Calculated properties

Formula  Symmetry  System  Theory  Remark  Result
MnFe₂Si₃  Cmmm, No. 65  on the lattice of MnFe2Ge3  GGA-PBEsol  -  magnetization M 0.75 μB/atom
Co₅Si  Cmmm, No. 65  -  GGA-PBEsol  -  calculated VBM–CBM gap 0.00 eV
Nb₆Re  R3̄, No. 148  -  GFN1-xTB (tight binding)  -  min. optical phonon freq. at Γ (imag. as negative) 86.24 cm-1
FeMoB₂  Amm2, No. 38  -  RPA@PBEsol  doubtful: it includes the strain energy of another functional's geometry  formation enthalpy -0.35 eV/atom
Ba₂ZnGa  Imm2, No. 44  -  LDA  -  avg. Fermi velocity vF 3.868 10⁵ m/s
Ir3Se2Te4  C2/m  -1.5% uniaxial strain along [100]  GGA-PBEsol  -  calculated VBM–CBM gap 0.00 eV
ilmenite-type MgGeO₃  R3̄, No. 148  -1% uniaxial strain along [0001]  r²SCAN  -  electron effective mass 0.36 m₀
Ru₃RhCo₆  P3m1, No. 156  -  MACE-MPA-0 (machine-learned potential)  -  modulus of rigidity (Hill average) 116.8 GPa; Young's modulus (Voigt–Reuss–Hill average) 298.7 GPa; elastic modulus C11 407.3 GPa; elastic modulus C12 159.5 GPa; elastic modulus C13 119.7 GPa; elastic modulus C33 418.7 GPa
Sn₃Ge₂Si₃  P3m1, No. 156  -  GFN1-xTB (tight binding)  -  elastic modulus C44 16.75 GPa; ν_VRH 0.362; Vickers hardness HV from an empirical formula 2.738 GPa; longitudinal wave speed cL in a polycrystal 4.258 km/s; polycrystalline transverse sound velocity 1.981 km/s; Debye temperature from elastic constants 223.3 K
AgPbI3  Cmcm  -  AM05  -  volume 34.9 Å^3/atom
MgSc2SiSe6  R-3  -  GGA-PBEsol  -  electron effective mass 0.85 m₀
CrMn₂Fe  Fm3̄m, No. 225  -  PBEsol+DMFT  -  largest persistent d-electron local moment in the paramagnet 2.093 Bohr magnetons; largest unscreened (instantaneous) d-shell local moment 2.825 Bohr magnetons
NiCuAl₄  C2/m, No. 12  -  PET-OMat-S (machine-learned potential)  -  volume 13.9 Å^3/atom
Cu₄P₃Se₄  P1̄, No. 2  -  GGA-PBEsol  -  volume 19.4 Å^3/atom
Na₂CaHfTe₄  P2/m, No. 10  -  HSE06  -  a-axis length 7.612 Å; b-axis length 4.304 Å; unit-cell parameter c 7.860 Å; ρ 5.248 g/cc; mean nearest-neighbour distance 3.021 Å; interaxial angle β in the conventional cell 107.8 deg
Al₂SSe₂  P3̄m1, No. 164  -  HSE06+D3(BJ)  -  calculated min. direct gap 2.123 eV